Simulation summary

formula	space group	case	theory	remark	result
NbCoAl	Pnma, orthorhombic	(0 0 1) slab, slab thickness = 10.9 Å	hybrid DFT (HSE06)	-	DOS within ~0.2 eV of E_F 0.501 states/eV per atom
WMoCr	-	(100) thin film, with a thickness of about 9 Å, orientation given in the ordered crystal's own axes	DFT (PBEsol)	-	DOS within ~0.2 eV of E_F 0.954 states/eV per atom
Zr2TiN	Immm, orthorhombic	-	DFT (PBEsol)	-	DOS within ~0.2 eV of E_F 0.763 states/eV per atom; mean Fermi velocity ⟨v_F⟩ 2.924 10⁵ m/s
ZrTi2In5	I4/mmm	(100) surface, 4.3 Å film	DFT (LDA)	-	DOS within ~0.2 eV of E_F 1.439 states/eV per atom
MgRuO4	-	(001) thin film, ~8 Å slab cut parallel to {101} of the tetragonal parent structure, with Se occupying the outermost O sites	DFT (r2SCAN)	-	DOS within ~0.2 eV of E_F 0.426 states/eV per atom; spin polarization near E_F 28.61 %; largest on-site spin moment 1.248 μ_B
Zr6VGa2	P-62m, hexagonal	(10-10) slab, slab thickness = 6.5 Å	DFT (r2SCAN)	-	DOS within ~0.2 eV of E_F 1.146 states/eV per atom
LaZrPd2Sb2	-	(11-20) thin film, thickness: approx. 9 Å, indexing: ordered cell, substitution: Ce for outermost La	DFT (PBEsol)	-	DOS within ~0.2 eV of E_F 1.340 states/eV per atom; spin polarization near E_F 48.09 %; largest on-site spin moment 0.993 μ_B
WMo2Ge6	Fmmm	-	DFT (PBEsol)	-	DOS within ~0.2 eV of E_F 0.245 states/eV per atom
VCo4Ga3	-	(100) thin film, ~8 Å slab cut parallel to the {110} planes of the cubic parent structure	MVS	doubtful	DOS within ~0.2 eV of E_F 0.786 states/eV per atom; spin polarization near E_F -12.04 %; largest on-site spin moment 1.041 μ_B
PtNi2CuAl2	P4mm, tetragonal	-	DFT (r2SCAN)	-	DOS within ~0.2 eV of E_F 0.457 states/eV per atom
PdCu4Zn5	P4/mmm, tetragonal	-	DFT (PBEsol)	-	DOS within ~0.2 eV of E_F 0.291 states/eV per atom; arithmetic mean of the Voigt and Reuss shear moduli 35.09 GPa; polycrystalline Young's modulus (Hill) 97.29 GPa; single-crystal elastic constant C11 150.9 GPa; single-crystal elastic constant C12 135.4 GPa; single-crystal elastic constant C13 140.4 GPa
Mg3HfNi4	P4/mmm, tetragonal	-	hybrid DFT (HSE06)	-	DOS within ~0.2 eV of E_F 0.525 states/eV per atom
Ca3PtAl3Sn2	P-62m	(10-10) surface, 18.8 Å film	vdW-DF3-opt1	-	DOS within ~0.2 eV of E_F 0.489 states/eV per atom
Ba8Mg	I4/mmm, tetragonal	-	DFT (PBEsol)	-	DOS within ~0.2 eV of E_F 1.327 states/eV per atom
Ag5Cu	Amm2, orthorhombic	(0 1 0) slab, slab thickness = 4.2 Å	hybrid DFT (HSE06)	-	DOS within ~0.2 eV of E_F 0.238 states/eV per atom
Ti2Sn3Se10	C2/m, monoclinic	2D sheet, 2 monolayers	r²SCAN+D3(BJ)	doubtful: the cells may differ in a second way, such as a distortion that only some of them made, so their differences needn't come from the stated change	DOS within ~0.2 eV of E_F 0.177 states/eV per atom
LiReO3	R3c, rhombohedral	(11-20) slab, slab thickness = 5.1 Å	AM05	-	DOS within ~0.2 eV of E_F 0.376 states/eV per atom
Sc2AgGa	P4/mmm, tetragonal	(1 1 0) slab, slab thickness = 9.3 Å	hybrid DFT (HSE06)	-	DOS within ~0.2 eV of E_F 0.597 states/eV per atom
YSc4	I4/mmm	(110) surface, 9.3 Å film	DFT (r2SCAN)	-	DOS within ~0.2 eV of E_F 2.445 states/eV per atom
Fe4Co3	I4/mmm, tetragonal	-	hybrid DFT (HSE06)	-	DOS within ~0.2 eV of E_F 0.168 states/eV per atom; spin polarization near E_F 31.94 %; largest on-site spin moment 3.293 μ_B
Ni3In4	C2/m	(110) surface, 7.8 Å film	DFT (r2SCAN)	doubtful	DOS within ~0.2 eV of E_F 0.670 states/eV per atom
Ag3Te2	P-421m, tetragonal	(0 0 1) slab, slab thickness = 10.2 Å	AM05	-	DOS within ~0.2 eV of E_F 0.607 states/eV per atom
Pd8AuIn2	C2/m	(001) surface, 12.1 Å film	DFT (r2SCAN)	-	DOS within ~0.2 eV of E_F 0.584 states/eV per atom
RuPt2Al4	R-3m, rhombohedral	(10-11) slab, slab thickness = 10.8 Å	r²SCAN+rVV10	-	DOS within ~0.2 eV of E_F 0.376 states/eV per atom